Compound; System; Functional; Remark; Dissociation energy at 0 K [eV]
the gas-phase dissociation SnO(OH)⁺ (rearranged) → Sn(OH)⁺ + O; -; ωB97M-V//ωB97X-D3(BJ); not checked against measurements; 1.48
gas-phase reaction ZrH3⁻ → ZrH2⁻ + H; -; ωB97M-V//ωB97X-D3(BJ); "not checked against measurements; a ground state's spin is unsure"; 3.14
removal of one neutral chlorine atom from GaCl(OH)⁺ in vacuum to leave Ga(OH)⁺; -; ωB97M-V//ωB97X-D3(BJ); not checked against measurements; 3.75
fragmentation of gas-phase TiF(OH)3⁺ to OH⁺ and neutral TiF(OH)2; -; ωB97M-V//ωB97X-D3(BJ); not checked against measurements; 6.49
dissociation of gas-phase FeF⁺ into Fe⁺ and F; -; ωB97M-V//ωB97X-D3(BJ); "not checked against measurements; a ground state's spin is unsure"; 4.49
gas-phase reaction ZrF2(OH)⁻ → ZrF(OH)⁻ + F; -; ωB97M-V//ωB97X-D3(BJ); not checked against measurements; 6.82
gas-phase dissociation EtC≡CEt⁺ → CH3CH2CCCH2⁺ + CH3; parent molecule: 3-hexyne; ωB97M-V//ωB97X-D3(BJ); not checked against measurements; 1.98
gas-phase elimination of the CH3⁻ anion from CH3CHF⁻ to leave CHF; parent molecule: 1-fluoroethyl radical; ωB97M-V//ωB97X-D3(BJ); not checked against measurements; 3.78
gas-phase dissociation InO2⁺ → InO⁺ (as loosely held pieces) + O; -; ωB97M-V//ωB97X-D3(BJ); "not checked against measurements; a ground state's spin is unsure; spin-contaminated"; 1.70
gas-phase dissociation Sn(CH2tBu)Cl3⁺ → Sn(CH2tBu)Cl2 + Cl⁺; -; ωB97M-V//ωB97X-D3(BJ); "not checked against measurements; the ion is at best metastable"; 7.08
gas-phase dissociation MgCp⁺ → Mg⁺ + Cp; -; ωB97M-V//ωB97X-D3(BJ); not checked against measurements; 2.97
gas-phase dissociation SbCl2(NMe2)⁻ → SbCl2 + NMe2⁻; -; ωB97M-V//ωB97X-D3(BJ); not checked against measurements; 3.37
the gas-phase dissociation SnHCl⁺ (rearranged) → SnH + Cl⁺; -; ωB97M-V//ωB97X-D3(BJ); not checked against measurements; 8.34
fragmentation pathway [GeFCl2]⁺ → GeFCl + [Cl]⁺ (gas phase); -; ωB97M-V//ωB97X-D3(BJ); not checked against measurements; 5.84
gas-phase dissociation SiMe2(SMe)⁺ → SiMe2⁺ + SMe; -; ωB97M-V//ωB97X-D3(BJ); not checked against measurements; 4.40
gas-phase dissociation MoCp(allyl)(CO)2⁺ → MoCp(CO)2⁺ + allyl; -; ωB97M-V//ωB97X-D3(BJ); "not checked against measurements; a ground state's spin is unsure"; 3.49
the gas-phase dissociation VO(OMe)⁺ → V(OMe) + O⁺; -; ωB97M-V//ωB97X-D3(BJ); "not checked against measurements; unsure, as CCSD(T) disagrees"; 12.34
gas-phase dissociation Mo(NtBu)2H2⁺ → Mo(NtBu)2H⁺ + H; -; ωB97M-V//ωB97X-D3(BJ); not checked against measurements; 1.45
loss of CO from gas-phase CoF(CO)⁺ to form CoF⁺; -; ωB97M-V//ωB97X-D3(BJ); not checked against measurements; 1.68
gas-phase dissociation AsCl2(NHtBu)⁺ → AsCl(NHtBu) + Cl⁺; -; ωB97M-V//ωB97X-D3(BJ); "not checked against measurements; the ion is at best metastable"; 7.69
the gas-phase dissociation Zr(NEt2)⁺ (rearranged) → Zr⁺ + NEt2; -; ωB97M-V//ωB97X-D3(BJ); "not checked against measurements; an atom's spin-orbit lowering may be too small"; 4.36
removal of one neutral chlorine atom from AlCl2(NC4H8)⁺ in vacuum to leave AlCl(NC4H8)⁺; ligand: pyrrolidino; ωB97M-V//ωB97X-D3(BJ); not checked against measurements; 3.95
the gas-phase dissociation HCNH⁻ → HNC + H⁻; parent molecule: iminomethyl radical; ωB97M-V//ωB97X-D3(BJ); not checked against measurements; 0.97
InF3(C2H4)⁻(g) → InF2(C2H4)(g) + F⁻(g); -; ωB97M-V//ωB97X-D3(BJ); not checked against measurements; 3.20
gas-phase elimination of the SiCl3⁻ anion from Co(SiCl3)(CO)4⁻ to leave Co(CO)4; -; ωB97M-V//ωB97X-D3(BJ); "not checked against measurements; the double hybrid and the other functionals disagree"; 0.99
gas-phase reaction CFBrI2⁻ → CFI2⁻ + Br; -; ωB97M-V//ωB97X-D3(BJ); not checked against measurements; 1.72
gas-phase dissociation TiCpMe2⁺ → TiCpMe⁺ + CH3; -; ωB97M-V//ωB97X-D3(BJ); not checked against measurements; 1.92
gas-phase dissociation GaMe2(NMe3)⁺ → GaMe(NMe3) + CH3⁺; -; ωB97M-V//ωB97X-D3(BJ); not checked against measurements; 6.70
the gas-phase dissociation HfCp(NMe2)3⁺ → Hf(NMe2)3⁺ + Cp; -; ωB97M-V//ωB97X-D3(BJ); not checked against measurements; 2.93
removal of one neutral hydrogen atom from CH2ClCH2Cl⁺ in vacuum to leave CH2ClCHCl⁺; parent molecule: 1,2-dichloroethane; ωB97M-V//ωB97X-D3(BJ); not checked against measurements; 1.66
removal of one neutral chlorine atom from ZnCl2(CO)⁺ in vacuum to leave ZnCl(CO)⁺; -; ωB97M-V//ωB97X-D3(BJ); not checked against measurements; 0.96
the gas-phase dissociation W(CO)3⁻ → W(CO)2⁻ + CO; -; ωB97M-V//ωB97X-D3(BJ); "not checked against measurements; spin-contaminated"; 2.71